HZO (HfZrO4) (space group Pc) was studied in PET-OMat-S (machine-learned potential), where its mean atomic volume equals 11.9 Å^3/atom.